Simulation summary

Within optB88-vdW, the (112̄0) face of VInMgCl₆ in P312 (9.5 Å thick film) (remark: doubtful: the gap is so narrow that the bands may be crossed or inverted) is found to have a theoretical energy band gap of 0.09 eV.

Within DFT-HSE06, the (001) face of NiPd₄Fe₄ in I4/mmm (5.4 Å thick film) is found to have a theoretical energy band gap of 0.00 eV.

A nanosheet of MnAsS₄ in C2/m (layer number N = 1) was studied in DFT-r2SCAN, where its theoretical energy band gap equals 0.00 eV.

Within vdW-DF, the (10-10) surface of Ba3FeSb2O6 in P-3m1 (10.0 Å film) (remark: not the ground state) is found to have a theoretical energy band gap of 0.00 eV.

The (0001) surface of Ni2Se3 in R-3c (10.4 Å film) was studied in DFT-HSE06, where its theoretical energy band gap equals 0.00 eV.

The (010) face of SnRbCl₃ in Amm2 (7.6 Å thick film) was studied in rev-vdW-DF2 (remark: doubtful: the cells may differ in a second way, such as a distortion that only some of them made, so their differences needn't come from the stated change), where its theoretical energy band gap equals 2.88 eV.

CoLaC₂ in Cc was studied in DFT-r2SCAN, where its theoretical energy band gap equals 0.00 eV.

Cu₂CaAsP in P3m1 was studied in DFT-HSE06, where its theoretical energy band gap equals 0.00 eV.

Within DFT-HSE06, the (001) face of Cs₂Po₅ in C2/m (5.3 Å thick film) is found to have a theoretical energy band gap of 1.10 eV.

A thin (010)-oriented layer of Zn₅Co₂La (~7 Å thick, indexed on the ordered crystal's axes) was studied in DFT-HSE06, where its theoretical energy band gap equals 0.00 eV.

PuOI in P4/nmm was studied in OFR2 (remark: doubtful), where its theoretical energy band gap equals 0.00 eV.

The (110) face of AlCuRhSc in F4̄3m (8.7 Å thick film) was studied in HISS, where its theoretical energy band gap equals 0.00 eV.

Within mBEEF, a thin (101)-oriented layer of Bi₂Ti (film thickness ~9 Å) is found to have a theoretical energy band gap of 0.00 eV.

Pb4SnSe5 in Immm was studied in DFT-HSE06, where its theoretical energy band gap equals 0.48 eV.

Cs2PdBi2 in Cmcm was studied in HSE12, where its theoretical energy band gap equals 1.16 eV.

Within DFT-HSE06, Ag4MnCoAl2S8 in C2 is found to have a theoretical energy band gap of 0.00 eV.

Within DFT-PBEsol, In4GeS3 in I4/mmm is found to have a theoretical energy band gap of 0.00 eV.

Within DFT-HSE06, Al₃RhY₃Ge₂ in P6̄2m is found to have a theoretical energy band gap of 0.00 eV.

Within DFT-r2SCAN, Pb₄SeTe₂S in Cmmm is found to have a theoretical energy band gap of 0.38 eV.

The (100) face of GaCuPt₂ in I4/mmm (9.9 Å thick film) was studied in DFT-HSE06, where its theoretical energy band gap equals 0.00 eV.

Within DFT-PBEsol, TiAgScS₄ in Imma is found to have a theoretical energy band gap of 0.00 eV.

The (100) face of CuNi in Pnma (10.5 Å thick film) was studied in vdW-DF2, where its theoretical energy band gap equals 0.00 eV.

The (100) surface of Y2Ni2Sn in P4/mbm (10.9 Å film) was studied in DFT-r2SCAN, where its theoretical energy band gap equals 0.00 eV.

Within r²SCAN+rVV10, the (110) face of Ni₄PtSc₅ in P4/mmm (8.9 Å thick film) is found to have a theoretical energy band gap of 0.00 eV.